Calculated properties

r2SCAN+rVV10 gives C7H4CdN4O3 (P21/c, no. 14) a mean Bader charge (Cd) of 1.35 e, a mean Bader charge (C) of 1.02 e, a mean Bader charge (O) of -1.26 e, a mean Bader charge (N) of -1.31 e and a mean Bader charge (H) of 0.12 e.